At the HSE06 level, neutral Cl on the S site (ClS) in Cl₆K₂S (Fm-3m, cubic) (simulation box of 36 atoms) shows a calculated gap between filled and empty levels of 0.690 eV, a net spin moment of the cell of 1 μB and a largest spin moment on one atom of 0.313 μB.

At the r2SCAN level, the (100) surface of Cu₂InRh (I-4m2, tetragonal) (film 3.9 angstroms in thickness) shows a work function of 4.4 eV.

At the PET-OMat-S (machine-learned potential) level, neutral Ti on the W site (TiW) in Si₃TiWZr₃ (P-6c2, hexagonal) (32-atom cell, μi = μi(pure element)) shows a formation energy of -1.0 eV.

According to HSE03, the (010) surface of IrIn (C2/m) (8.9 Å film) has a work function of 4.6 eV.

At the HSE06 level, the (100) surface of La2FeAlO6 (I4/m) (5.4 Å film) (remark: not the ground state; doubtful: the result may have an error that comes from the set-up or the analysis) shows a largest spin moment on one atom of 3.972 μB.

According to r2SCAN, the (11-20) surface of silver orthotellurate (R-3, rhombohedral) (film 5.1 angstroms in thickness) has an ionization potential of 5.0 eV.

At the PBEsol level, the (100) surface of AlAs₂In₂N (I-4m2, tetragonal) (film 5.9 angstroms in thickness) (remark: doubtful: the gap is so narrow that the bands may be crossed or inverted) shows a calculated smallest direct gap of 0.019 eV.

According to PBEsol, CuNbSe₃ (R-3, rhombohedral) has a density of states within about 0.4 eV of the Fermi level of 0.482 states/eV per atom.

At the HISS level, CoNi3Pt4 (P1) shows a calculated band gap of 0.0 eV.

According to WC, a neutral vacant La site (VLa) in La₂LiO₆Sb (P2₁/c, monoclinic) (40-atom cell, μi = μi(pure element)) (remark: doubtful: it includes the strain energy of another functional's geometry) has a formation energy of 13.7 eV.

At the HISS level, SSe₃Si₄ (C2, monoclinic) shows a calculated band gap of 1.0 eV.

According to r2SCAN, a Cr dopant on a B site (CrB) (site 2 of 4) in B₃Si (Imma, orthorhombic) (sublattice concentration 1/24) has a lattice constant a of 8.335 Å, a lattice constant b of 12.86 Å, a lattice constant c of 6.259 Å, a mean distance from the doped site to its 6 nearest neighbours of 2.137 Å and a change in volume per atom of 2.905 %.